Computed values

monoclinic HfO2 (space group P21/c), interstitial B, charge -2, spin 1/2, about C1 symmetry, nucleus: O with 1 B at 1.48 Å and 3 Hf at 2.08 to 2.24 Å, 1.48 Å from the atom with the most spin by r2SCAN on HSE06 geometries (remark: this charge is never the stable one; in a test radical the isotropic part was over 25% off the all-electron value) → isotropic ¹⁷O HFCC -21.5 MHz, A_dip(¹⁷O) (A∥ = A_iso + 2A_dip) -13.0 MHz
Ti2N (space group P42/mnm), Au migration by the vacancy mechanism, on Ti's site, paired with a vacancy of Ti, rich limits set by the pure elements or spontaneous vacancies, ignoring other compounds by r2SCAN meta-GGA (remark: this method missed its lab check; diffusion in real samples may be far faster) → E_a for diffusion, equilibrium c_v, Ti-rich 4.69 eV, E_a for diffusion, equilibrium c_v, N-rich 2.48 eV
gas-phase reaction MoCl5 + Si(O)(OSiH3)2 → Mo(OSiCl(OSiH3)2)Cl4, second reactant: a molecular model of a silanone, which is an Si=O; surface modeled: silica by ωB97X-D3(BJ) → r(Mo–Cl) of the reacting bond in the first reactant 2.28 Å, Mayer bond index for the Mo-Cl bond that reacts in the first reactant 1.13, Hirshfeld charge of Mo in the first reactant 0.65 e
amorphous SiO2 surface bearing 4.1 OH groups per nm², reaction Mo(cht)(CO)3 → Mo(cht)(CO)2* + CO (Mo(cht)(CO)3 = tricarbonyl(cycloheptatriene)molybdenum) at a full inhibitor layer of bis(dimethylamino)dimethylsilane (bound by SiMe2(NMe2)2 + H* → SiC4H12N* + C2H7N; 2.1 per nm²), less one molecule per cell,, simulation cell cross-section 1.45 nm² by ωB97M-V//r2SCAN+rVV10 (remark: not checked against measurements; a lower path may exist; an unconfirmed saddle; one patch of a glass that a learned potential made; the reference layer relaxed to a lower form; the slab has a lower form) → transition-state energy relative to the separated reactants 0.62 eV, transition-state energy relative to the adsorbed state 1.51 eV, ΔE‡ shift of the TS level by the inhibitor (inhibited − uninhibited, best site on each) 0.27 eV
bare W(110) surface, reaction [C4H12NSi]* + MoCp2H2 → H* + [C4H12NSi]MoH(C5H5)2* (MoCp2H2 = bis(cyclopentadienyl)dihydridomolybdenum) at a full inhibitor layer of bis(dimethylamino)dimethylsilane (bound by SiMe2(NMe2)2 → SiC4H12N* + C2H6N*; 1.3 per nm²), in-plane cell area 1.48 nm², pressure of the gas 10 Pa by transition-state theory on optB88-vdW//r2SCAN+rVV10 (remark: not checked against measurements; from a constrained structure, not a true saddle; other bonds change too; with estimated vibrations) → common logarithm of the net per-site reaction rate in s⁻¹ at 150 °C, competition from other reactions ignored -26.7, common logarithm of the net per-site reaction rate in s⁻¹ at 250 °C, competition from other reactions ignored -21.8, common logarithm of the net per-site reaction rate in s⁻¹ at 350 °C, competition from other reactions ignored -18.4
Sc–Sc pair (neutral atoms, isolated), lowest electronic state found, unrestricted calculation by scalar-relativistic r2SCAN → net number of unpaired spins at a separation of 1.2 Å 4, net number of unpaired spins at a separation of 1.3 Å 4, net number of unpaired spins at a separation of 1.4 Å 4, net number of unpaired spins at a separation of 1.5 Å 4, net number of unpaired spins at a separation of 1.6 Å 4, net number of unpaired spins at a separation of 1.8 Å 0.00
COOH* → CO2* + H* on Al/Rh-terminated RhAl(110) by r2SCAN+rVV10//rev-vdW-DF2 (remark: not checked against measurements) → reaction energy for separately adsorbed reactants and products 0.00 eV
model native oxide of W: a-WO3, 4.1 OH nm⁻², reaction RuCp2 → Ru(C5H5)* + C5H5* (RuCp2 = bis(cyclopentadienyl)ruthenium), in-plane cell area 1.46 nm², pressure of the gas 10 Pa by transition-state theory on optB88-vdW//r2SCAN+rVV10 (remark: r2SCAN+rVV10 missed its lab check on sticking probabilities; an upper limit; from a constrained structure, not a true saddle; one patch of a glass that a learned potential made; the product can fall back, so it assumes a further step that takes 1 s; with estimated vibrations) → common logarithm of the net per-site reaction rate in s⁻¹ at 150 °C, competition from other reactions ignored -31.1, common logarithm of the net per-site reaction rate in s⁻¹ at 250 °C, competition from other reactions ignored -27.6, common logarithm of the net per-site reaction rate in s⁻¹ at 350 °C, competition from other reactions ignored -25.2, common logarithm of the net per-site reaction rate in s⁻¹ at 450 °C, competition from other reactions ignored -23.5